Relaxed structures from a DFT study of S on Al's site at the 1/2⟨110⟩ 60° dislocation in Al (Fm-3m)

They can include metastable forms and reference structures, such as a clean host or a free molecule. Learned potentials proposed many of the starting structures, and made any amorphous part.

The defect in the dipole's cell (Al629S), relaxed in PBEsol with the first 429 atoms held:
630
Lattice="43.3893 0 -0.7098 1.2841 27.7781 0.7352 0 0 8.5178" pbc="T T T"
Al 42.283 10.453 -0.291
Al 39.009 12.646 -0.262
Al 24.313 5.518 -0.17
Al 40.767 8.048 -0.192
Al 37.442 10.248 -0.186
Al 34.174 12.468 -0.155
Al 36.067 0.99 -0.058
Al 32.639 3.179 -0.118
Al 37.671 3.33 -0.068
Al 29.294 5.449 -0.14
Al 34.268 5.519 -0.109
Al 39.254 5.678 -0.104
Al 26.018 7.792 -0.125
Al 30.944 7.769 -0.119
Al 21.109 7.94 -0.125
Al 35.867 7.873 -0.133
Al 27.684 10.086 -0.096
Al 32.569 10.109 -0.125
Al 22.811 10.21 -0.08
Al 41.154 1.187 -0.003
Al 42.734 3.523 -0.03
Al 2.209 8.272 0.344
Al 3.698 10.674 0.251
Al 0.896 5.864 0.652
Al 2.873 1.386 0.794
Al 4.491 3.717 0.83
Al 39.265 24.295 0.781
Al 44.328 24.488 0.819
Al 40.845 26.63 0.753
Al 41.233 19.77 0.943
Al 42.745 22.14 0.854
Al 8.019 1.49 0.991
Al 42.991 15.171 1.014
Al 39.718 17.365 1.043
Al 13.153 1.408 1.09
Al 9.747 3.768 1.118
Al 6.125 5.994 1.135
Al 41.42 12.756 1.096
Al 38.171 14.949 1.142
Al 14.944 3.61 1.175
Al 21.814 5.596 1.242
Al 43.195 8.152 1.166
Al 39.868 10.345 1.187
Al 36.594 12.546 1.214
Al 35.153 3.246 1.332
Al 26.805 5.466 1.262
Al 31.78 5.468 1.298
Al 36.758 5.592 1.316
Al 16.768 5.804 1.251
Al 41.759 5.77 1.322
Al 11.492 6.012 1.274
Al 28.48 7.762 1.299
Al 33.406 7.808 1.298
Al 23.559 7.853 1.292
Al 18.676 8.045 1.302
Al 38.322 7.954 1.264
Al 13.914 8.303 1.338
Al 25.244 10.131 1.331
Al 30.127 10.079 1.312
Al 35.008 10.167 1.269
Al 38.609 1.086 1.392
Al 40.196 3.424 1.367
Al 9.278 8.399 1.398
Al 20.391 10.314 1.353
Al 15.6 10.571 1.396
Al 17.28 12.84 1.433
Al 10.841 10.766 1.463
Al 12.485 13.056 1.479
Al 14.131 15.335 1.505
Al 9.285 15.421 1.545
Al 15.8 17.611 1.541
Al 2.543 26.828 1.519
Al 4.59 8.361 1.597
Al 6.091 10.733 1.584
Al 7.673 13.087 1.55
Al 4.438 15.35 1.617
Al 1.169 17.57 1.647
Al 6.042 17.709 1.586
Al 10.927 17.733 1.557
Al 2.744 19.945 1.594
Al 12.593 20.028 1.586
Al 7.667 20.05 1.58
Al 4.342 22.299 1.57
Al 14.298 22.302 1.631
Al 9.317 22.37 1.6
Al 5.97 24.639 1.578
Al 7.621 26.969 1.622
Al 2.851 12.971 1.67
Al 10.992 24.67 1.651
Al 12.698 26.944 1.728
Al 1.298 10.569 1.763
Al 1.9 3.621 2.147
Al 38.295 26.529 2.14
Al 0.314 1.288 2.159
Al 3.465 5.945 2.217
Al 41.802 24.394 2.223
Al 43.389 26.731 2.198
Al 5.437 1.463 2.298
Al 43.678 19.864 2.326
Al 40.24 22.048 2.268
Al 7.12 3.751 2.441
Al 43.83 12.869 2.449
Al 42.132 17.473 2.403
Al 38.805 19.665 2.425
Al 15.714 1.298 2.523
Al 10.59 1.477 2.476
Al 42.283 10.453 2.548
Al 40.58 15.061 2.495
Al 37.313 17.248 2.538
Al 17.508 3.488 2.596
Al 12.357 3.721 2.583
Al 40.767 8.048 2.648
Al 39.009 12.646 2.577
Al 35.76 14.847 2.631
Al 32.639 3.179 2.722
Al 29.294 5.449 2.7
Al 24.312 5.518 2.669
Al 34.268 5.519 2.73
Al 19.304 5.694 2.663
Al 39.254 5.678 2.736
Al 14.176 5.92 2.684
Al 8.78 6.023 2.666
Al 26.018 7.792 2.714
Al 30.943 7.769 2.72
Al 21.109 7.94 2.714
Al 35.867 7.873 2.706
Al 16.274 8.166 2.736
Al 27.684 10.086 2.743
Al 32.569 10.109 2.714
Al 37.442 10.248 2.653
Al 34.174 12.468 2.684
Al 36.067 0.99 2.781
Al 41.154 1.187 2.837
Al 37.671 3.33 2.771
Al 42.734 3.523 2.809
Al 11.592 8.408 2.785
Al 22.811 10.21 2.76
Al 17.988 10.436 2.791
Al 13.221 10.698 2.846
Al 19.672 12.708 2.832
Al 6.946 8.365 2.88
Al 8.466 10.761 2.934
Al 14.886 12.964 2.875
Al 10.078 13.096 2.929
Al 16.541 15.235 2.907
Al 11.711 15.399 2.942
Al 5.264 13.044 3.023
Al 6.861 15.402 2.995
Al 3.602 17.651 3.031
Al 8.484 17.739 2.988
Al 13.367 17.689 2.969
Al 5.204 20.01 3.003
Al 15.051 19.967 3.008
Al 10.131 20.057 3.002
Al 1.852 22.226 2.984
Al 6.83 22.35 3.002
Al 11.806 22.353 3.037
Al 3.457 24.572 2.968
Al 8.481 24.676 3.034
Al 5.082 26.911 2.983
Al 3.698 10.674 3.091
Al 2.017 15.271 3.087
Al 13.506 24.626 3.097
Al 10.161 26.978 3.105
Al 2.209 8.272 3.184
Al 15.237 26.868 3.173
Al 0.896 5.864 3.491
Al 2.873 1.386 3.633
Al 39.265 24.295 3.62
Al 40.845 26.63 3.592
Al 4.491 3.717 3.669
Al 42.745 22.14 3.694
Al 44.328 24.488 3.658
Al 8.019 1.49 3.83
Al 41.233 19.77 3.782
Al 13.153 1.408 3.929
Al 41.42 12.756 3.935
Al 42.991 15.171 3.853
Al 39.718 17.365 3.882
Al 14.944 3.61 4.014
Al 9.747 3.768 3.958
Al 6.125 5.994 3.974
Al 43.195 8.152 4.005
Al 39.868 10.345 4.027
Al 38.171 14.949 3.981
Al 26.805 5.466 4.102
Al 31.78 5.468 4.137
Al 21.814 5.596 4.082
Al 16.768 5.804 4.09
Al 11.492 6.012 4.114
Al 28.48 7.762 4.138
Al 33.406 7.808 4.137
Al 23.559 7.853 4.131
Al 18.676 8.045 4.142
Al 38.322 7.954 4.104
Al 35.008 10.167 4.108
Al 36.594 12.546 4.053
Al 38.609 1.086 4.231
Al 35.153 3.246 4.171
Al 40.196 3.424 4.206
Al 36.758 5.592 4.155
Al 41.759 5.77 4.161
Al 13.914 8.303 4.177
Al 9.278 8.399 4.238
Al 25.244 10.131 4.17
Al 30.127 10.079 4.152
Al 20.391 10.314 4.192
Al 15.6 10.571 4.235
Al 10.841 10.766 4.302
Al 17.28 12.84 4.272
Al 12.485 13.056 4.318
Al 14.131 15.335 4.344
Al 4.59 8.361 4.436
Al 6.091 10.733 4.423
Al 7.673 13.087 4.389
Al 9.285 15.421 4.384
Al 15.8 17.611 4.38
Al 6.042 17.709 4.425
Al 10.927 17.733 4.397
Al 2.744 19.945 4.433
Al 12.593 20.028 4.425
Al 7.667 20.05 4.419
Al 4.342 22.299 4.409
Al 9.317 22.37 4.44
Al 5.97 24.639 4.417
Al 2.543 26.828 4.358
Al 2.851 12.971 4.509
Al 4.438 15.35 4.456
Al 1.169 17.57 4.487
Al 14.298 22.302 4.47
Al 10.992 24.67 4.49
Al 7.621 26.969 4.461
Al 1.298 10.569 4.602
Al 12.698 26.944 4.567
Al 0.314 1.288 4.998
Al 1.9 3.621 4.986
Al 38.295 26.529 4.98
Al 43.389 26.731 5.037
Al 5.437 1.463 5.137
Al 3.465 5.945 5.056
Al 40.24 22.048 5.107
Al 41.802 24.394 5.062
Al 42.132 17.473 5.243
Al 43.678 19.864 5.165
Al 10.59 1.477 5.316
Al 7.12 3.751 5.281
Al 43.83 12.869 5.289
Al 40.58 15.061 5.334
Al 38.805 19.665 5.265
Al 15.714 1.298 5.362
Al 17.508 3.488 5.436
Al 12.357 3.721 5.422
Al 42.283 10.453 5.387
Al 39.009 12.646 5.417
Al 37.313 17.248 5.377
Al 29.294 5.449 5.539
Al 24.312 5.518 5.508
Al 19.304 5.694 5.502
Al 14.176 5.92 5.523
Al 8.78 6.023 5.506
Al 35.867 7.873 5.545
Al 40.767 8.048 5.487
Al 37.442 10.248 5.493
Al 34.174 12.468 5.523
Al 35.76 14.847 5.471
Al 36.067 0.99 5.62
Al 32.639 3.179 5.561
Al 37.671 3.33 5.61
Al 42.734 3.523 5.648
Al 34.268 5.519 5.57
Al 39.254 5.678 5.575
Al 26.018 7.792 5.553
Al 30.944 7.769 5.56
Al 21.109 7.94 5.553
Al 16.274 8.166 5.576
Al 11.592 8.408 5.624
Al 27.684 10.086 5.582
Al 32.569 10.109 5.554
Al 22.811 10.21 5.599
Al 17.988 10.436 5.63
Al 41.154 1.187 5.676
Al 6.946 8.365 5.72
Al 13.221 10.698 5.685
Al 19.672 12.708 5.671
Al 14.886 12.964 5.714
Al 16.541 15.235 5.746
Al 8.466 10.761 5.773
Al 10.078 13.096 5.768
Al 6.861 15.402 5.835
Al 11.711 15.399 5.781
Al 8.484 17.739 5.827
Al 13.367 17.689 5.809
Al 5.204 20.01 5.842
Al 15.051 19.967 5.847
Al 10.131 20.057 5.841
Al 1.852 22.226 5.823
Al 6.83 22.35 5.841
Al 3.457 24.572 5.807
Al 5.082 26.911 5.823
Al 3.698 10.674 5.93
Al 5.264 13.044 5.863
Al 2.017 15.271 5.926
Al 3.602 17.651 5.871
Al 11.806 22.353 5.877
Al 13.506 24.626 5.936
Al 8.481 24.676 5.873
Al 10.161 26.978 5.945
Al 2.209 8.272 6.023
Al 15.237 26.868 6.012
Al 0.896 5.864 6.33
Al 40.845 26.63 6.432
Al 2.873 1.386 6.472
Al 4.491 3.717 6.508
Al 42.745 22.14 6.533
Al 39.265 24.295 6.459
Al 44.328 24.488 6.497
Al 41.233 19.77 6.622
Al 8.019 1.49 6.669
Al 42.991 15.171 6.692
Al 39.718 17.365 6.722
Al 13.153 1.408 6.769
Al 9.747 3.768 6.797
Al 6.125 5.994 6.814
Al 43.195 8.152 6.845
Al 41.42 12.756 6.775
Al 38.171 14.949 6.82
Al 14.944 3.61 6.853
Al 26.805 5.466 6.941
Al 21.814 5.596 6.921
Al 16.768 5.804 6.929
Al 38.322 7.954 6.943
Al 35.008 10.167 6.948
Al 39.868 10.345 6.866
Al 36.594 12.546 6.893
Al 35.153 3.246 7.01
Al 40.196 3.424 7.046
Al 31.78 5.468 6.976
Al 36.758 5.592 6.995
Al 41.759 5.77 7
Al 11.493 6.012 6.953
Al 28.48 7.762 6.977
Al 33.406 7.808 6.976
Al 23.559 7.853 6.971
Al 18.676 8.045 6.981
Al 13.914 8.303 7.016
Al 25.244 10.131 7.01
Al 30.127 10.079 6.991
Al 20.391 10.314 7.032
Al 38.609 1.086 7.071
Al 9.278 8.399 7.077
Al 15.6 10.571 7.074
Al 10.841 10.766 7.142
Al 17.28 12.84 7.112
Al 7.673 13.087 7.228
Al 12.485 13.056 7.157
Al 14.131 15.335 7.183
Al 9.285 15.421 7.223
Al 15.8 17.611 7.219
Al 10.927 17.733 7.236
Al 4.342 22.299 7.248
Al 2.543 26.828 7.197
Al 4.59 8.361 7.275
Al 6.091 10.733 7.262
Al 2.851 12.971 7.348
Al 4.438 15.35 7.295
Al 1.169 17.57 7.326
Al 6.042 17.709 7.265
Al 2.744 19.945 7.273
Al 12.593 20.028 7.264
Al 7.667 20.05 7.258
Al 14.298 22.302 7.31
Al 9.317 22.37 7.279
Al 5.97 24.639 7.256
Al 10.992 24.67 7.33
Al 7.621 26.969 7.301
Al 1.298 10.569 7.442
Al 12.698 26.944 7.406
Al 0.314 1.288 7.838
Al 1.9 3.621 7.826
Al 38.295 26.529 7.819
Al 3.465 5.945 7.895
Al 40.24 22.048 7.947
Al 41.802 24.394 7.901
Al 43.389 26.731 7.876
Al 5.437 1.463 7.977
Al 43.678 19.864 8.005
Al 7.12 3.751 8.12
Al 43.83 12.869 8.128
Al 42.132 17.473 8.082
Al 38.805 19.665 8.104
Al 15.714 1.298 8.202
Al 10.59 1.477 8.155
Al 40.58 15.061 8.174
Al 37.313 17.248 8.217
Al 17.508 3.488 8.275
Al 12.357 3.721 8.262
Al 19.304 5.694 8.341
Al 8.78 6.023 8.345
Al 35.76 14.847 8.31
Al 14.176 5.92 8.362
Al 16.274 8.166 8.415
Al 11.592 8.408 8.464
Al 17.988 10.436 8.47
Al 13.221 10.698 8.524
Al 19.672 12.708 8.511
Al 6.946 8.365 8.559
Al 8.466 10.761 8.613
Al 14.886 12.964 8.553
Al 10.078 13.096 8.607
Al 16.541 15.235 8.586
Al 11.711 15.399 8.621
Al 13.367 17.689 8.648
Al 3.457 24.572 8.647
Al 5.264 13.044 8.702
Al 6.861 15.402 8.674
Al 3.602 17.651 8.71
Al 8.484 17.739 8.667
Al 5.204 20.01 8.681
Al 15.051 19.967 8.687
Al 10.131 20.057 8.68
Al 1.852 22.226 8.663
Al 6.83 22.35 8.681
Al 11.806 22.353 8.716
Al 8.481 24.676 8.713
Al 5.082 26.911 8.662
Al 2.017 15.271 8.766
Al 13.506 24.626 8.776
Al 10.161 26.978 8.784
Al 15.237 26.868 8.852
Al 20.835 1.05 -0.296
Al 25.926 0.886 -0.249
Al 27.622 3.153 -0.181
Al 22.585 3.27 -0.228
Al 30.997 0.856 -0.147
Al 29.325 12.399 -0.087
Al 30.932 14.739 -0.093
Al 24.48 12.477 -0.046
Al 26.124 14.742 -0.021
Al 24.633 19.43 0.145
Al 23.715 24.173 0.304
Al 32.558 21.832 0.405
Al 28.886 24.035 0.385
Al 25.47 26.436 0.387
Al 30.601 26.319 0.505
Al 34.158 24.112 0.662
Al 35.75 26.44 0.676
Al 37.728 21.951 0.818
Al 23.379 0.95 1.141
Al 18.276 1.174 1.11
Al 36.398 19.544 1.099
Al 28.461 0.843 1.214
Al 25.106 3.194 1.212
Al 20.057 3.368 1.181
Al 34.908 17.142 1.2
Al 33.535 0.913 1.323
Al 30.128 3.147 1.273
Al 31.75 12.419 1.302
Al 33.345 14.774 1.273
Al 30.125 17.07 1.347
Al 26.903 12.417 1.358
Al 22.069 12.577 1.393
Al 28.53 14.725 1.37
Al 23.719 14.843 1.427
Al 31.647 19.446 1.393
Al 18.934 15.109 1.469
Al 25.376 17.092 1.464
Al 20.611 17.376 1.513
Al 26.979 19.429 1.461
Al 22.304 19.638 1.583
Al 17.494 19.883 1.59
Al 29.908 21.797 1.628
Al 24.431 21.866 1.663
Al 19.303 22.129 1.65
Al 26.264 24.121 1.747
Al 21.122 24.327 1.709
Al 16.029 24.552 1.696
Al 22.914 26.505 1.79
Al 17.79 26.763 1.768
Al 31.543 24.068 1.924
Al 28.051 26.347 1.855
Al 33.192 26.366 2.022
Al 35.194 21.866 2.121
Al 36.729 24.2 2.161
Al 20.836 1.046 2.542
Al 25.92 0.872 2.587
Al 22.584 3.272 2.61
Al 30.996 0.855 2.691
Al 27.619 3.15 2.657
Al 30.935 14.739 2.746
Al 32.51 17.081 2.701
Al 34.016 19.443 2.669
Al 29.327 12.398 2.754
Al 24.481 12.48 2.794
Al 26.129 14.756 2.82
Al 27.756 17.077 2.812
Al 21.325 14.971 2.868
Al 22.99 17.224 2.914
Al 18.212 17.505 2.947
Al 29.289 19.458 2.883
Al 27.144 21.797 2.851
Al 24.662 19.474 2.967
Al 19.917 19.774 3.005
Al 21.859 22.01 3.059
Al 16.792 22.23 3.06
Al 18.567 24.45 3.127
Al 32.595 21.82 3.233
Al 28.896 24.026 3.212
Al 23.688 24.19 3.164
Al 25.476 26.402 3.228
Al 20.344 26.642 3.196
Al 30.616 26.33 3.342
Al 34.169 24.117 3.496
Al 35.753 26.443 3.512
Al 37.727 21.951 3.659
Al 36.4 19.545 3.94
Al 23.381 0.953 3.977
Al 18.278 1.174 3.952
Al 25.107 3.195 4.049
Al 20.055 3.368 4.021
Al 34.908 17.143 4.041
Al 28.462 0.845 4.054
Al 30.129 3.147 4.11
Al 31.748 12.42 4.142
Al 33.348 14.774 4.112
Al 33.538 0.916 4.161
Al 26.903 12.414 4.197
Al 22.07 12.578 4.231
Al 28.531 14.724 4.204
Al 30.126 17.07 4.186
Al 31.647 19.435 4.223
Al 23.719 14.839 4.268
Al 18.934 15.11 4.307
Al 25.374 17.094 4.298
Al 26.97 19.418 4.34
Al 20.608 17.374 4.355
Al 22.309 19.636 4.415
Al 17.492 19.883 4.429
Al 30.039 21.811 4.459
Al 24.489 21.867 4.489
Al 19.299 22.128 4.481
Al 21.117 24.328 4.547
Al 16.029 24.552 4.535
Al 26.304 24.098 4.593
Al 22.92 26.505 4.635
Al 17.789 26.763 4.608
Al 28.052 26.347 4.687
Al 31.573 24.094 4.756
Al 33.208 26.376 4.863
Al 35.184 21.87 4.962
Al 36.727 24.2 5.001
Al 25.925 0.881 5.43
Al 20.835 1.049 5.382
Al 22.585 3.271 5.449
Al 31.006 0.864 5.531
Al 27.62 3.149 5.497
Al 32.507 17.084 5.54
Al 34.008 19.457 5.506
Al 29.327 12.397 5.591
Al 24.48 12.477 5.634
Al 30.933 14.736 5.584
Al 27.483 21.826 5.574
Al 26.126 14.75 5.656
Al 21.324 14.969 5.708
Al 27.759 17.053 5.657
Al 29.294 19.474 5.723
Al 22.99 17.223 5.753
Al 18.213 17.504 5.787
Al 24.65 19.46 5.798
Al 19.913 19.768 5.84
Al 21.805 22.006 5.887
Al 16.794 22.229 5.899
Al 23.733 24.172 5.999
Al 18.563 24.451 5.967
Al 20.352 26.637 6.039
Al 32.559 21.835 6.084
Al 28.984 24.099 6.055
Al 25.477 26.43 6.063
Al 30.635 26.352 6.185
Al 34.159 24.115 6.336
Al 35.751 26.439 6.355
Al 37.726 21.95 6.498
Al 23.378 0.96 6.816
Al 18.278 1.172 6.791
Al 36.394 19.548 6.779
Al 28.468 0.851 6.896
Al 25.106 3.196 6.889
Al 20.055 3.369 6.86
Al 34.906 17.146 6.879
Al 33.54 0.916 7.002
Al 30.132 3.15 6.952
Al 26.904 12.417 7.036
Al 31.749 12.419 6.981
Al 28.533 14.722 7.045
Al 33.345 14.776 6.953
Al 30.124 17.073 7.026
Al 22.069 12.576 7.07
Al 23.716 14.837 7.106
Al 18.934 15.108 7.147
Al 25.373 17.078 7.133
Al 31.655 19.437 7.061
Al 20.607 17.371 7.193
Al 26.973 19.384 7.17
Al 22.296 19.637 7.252
Al 17.494 19.884 7.269
Al 24.31 21.814 7.318
Al 29.993 21.821 7.348
Al 19.297 22.13 7.324
Al 26.327 24.173 7.423
Al 21.128 24.324 7.387
Al 16.028 24.552 7.375
Al 17.789 26.763 7.449
Al 28.06 26.363 7.535
Al 22.924 26.503 7.469
Al 31.579 24.099 7.604
Al 33.2 26.377 7.706
S 26.714 21.818 7.789
Al 35.176 21.872 7.8
Al 36.722 24.2 7.84
Al 34.01 19.453 8.348
Al 32.51 17.083 8.379
Al 21.322 14.966 8.548
Al 27.753 17.03 8.499
Al 29.31 19.433 8.546
Al 22.989 17.221 8.589
Al 18.213 17.504 8.627
Al 19.911 19.769 8.683
Al 21.803 22.003 8.745
Al 16.796 22.229 8.74
Al 18.566 24.451 8.806
Al 20.354 26.636 8.873
